## polar orthorhombic (Pca21) Hf0.5Zr0.5O2 with Be on 3.12% of the cation sites and compensating vacancies on 1.56% of the O sites, (111) film at +2% biaxial strain, one quasi-random Zr16Hf15BeO63 cell, uniform polarization reversal through the tetragonal structure
DFT (PBEsol) results
remark: not checked against measurements
ferroelectric switching energy barrier: 31.7 meV per formula unit
relative energy of the reversed state (initial state = 0, dopants not redistributed): 22.9 meV per formula unit
half the switched polarization along c: 40.6 μC cm⁻²

## the reaction HCOOH* → HCO* + OH* on Mo(110) precovered with 2.3 acac per nm², 1.75 nm² cell, acac: acetylacetonate
optB88-vdW//rev-vdW-DF2 results
remark: the same calculation in rev-vdW-DF2 missed its lab check on clean surfaces' barriers; the layer has a lower arrangement that the search missed; the clean surface's cell may differ in width
TS energy shift, covered minus clean surface, gas-referenced: 0.86 eV

## Hf(NMe2)4 adsorbed on AlN(0001), with OH on three in four of the top Al atoms and H2O on the rest, molecular adsorption, coverage 1.00 nm⁻²
ωB97M-V//r²SCAN+rVV10 results
remark: not checked against measurements; the slab has an unscreened polarization field; the surface is metastable, as it has a lower form; at best metastable, as a reacted form is lower in r2SCAN+rVV10
E_ads (negative for stable adsorption): -1.18 eV

## bare monoclinic HfO2(-111), C atom (in C4H12NSi; bonded to 3 H and C; one of 2 alike) of the adsorbed product of the step SiH2(NEt2)2 → SiH2(NEt2)* + NEt2*, coverage 0.76 per nm²
PBEsol ΔSCF on r²SCAN+rVV10 geometries results
remark: not checked against measurements; the product may have lower forms
C 1s BE shift relative to C bonded to 3 H and C in isolated gas-phase BDEAS: -0.04 eV

## an O vacancy near the interface of GeO2 on Ge(110), 0.6 Å into the amorphous GeO2 from interface 1, at a site bonded to 2 Ge
TASK results
remark: one site in one model; the same calculation in HSE06 missed its lab check
effective correlation energy U_eff at charge state +1: -0.51 eV

## aqueous species AsO₂(C₃H₂O₄)(OH)²⁻, tetrahedral, singlet, ligand bound by 1 carboxyl O; ligand, in any protonation state: malonate
ωB97M-V/SMD//B3LYP-D4 with no outer waters results
Wiberg bond index (WBI) for As–O(carboxyl): 0.54
minimum Wiberg index of the As=O bonds: 1.13
max WBI(As–O_oxo): 1.14
As–OH Wiberg bond index: 0.77

## monoclinic ZrO2 (P21/c), Cl on O's site next to interstitial F, charge +1, spin 1/2, on the O site with 3 Zr at a mean 2.09 Å, about C1 symmetry, nucleus: F with 3 Zr at 2.19 to 2.50 Å, 1 O at 2.40 Å and 1 Cl at 2.49 Å, part of the defect, 3.96 Å from the atom with the most spin
HSE06 hybrid DFT results
remark: this charge is never the stable one
spin-up minus spin-down electron count in the atom's Voronoi cell: 0.006 electrons
PAW-sphere p spin population of the atom: 0.004 electrons

## amorphous In-Zn-O with In:Zn = 1:1, O atom (neighbours Zn at 1.88 Å (which has 4 O), In at 2.03 Å (5 O), In at 2.16 Å (5 O); 3.18 Å from the defect) at an O vacancy with one H 3.4 Å away (charge -1; as H on metal; the missing O was bonded to 3 In and 1 Zn; the metals nearest to the vacant site are Zn at 1.6 Å, In at 1.9 Å, In at 1.9 Å, In at 2.8 Å and In at 3.4 Å)
r2SCAN meta-GGA results
remark: not checked against measurements; a learned potential made the glass; it may ionize in a larger cell; metals trap two of the electrons, and in HSE06 such forms are almost never as stable as charge +1; without the cell's charged background, about 0.2 eV higher per unit of positive charge; with the core hole its sign may differ
initial-state contribution to the O 1s binding energy shift from the average over O atoms in the defect-free film: -0.38 eV
defect-induced initial-state shift in the O 1s binding energy of the same atom: -0.59 eV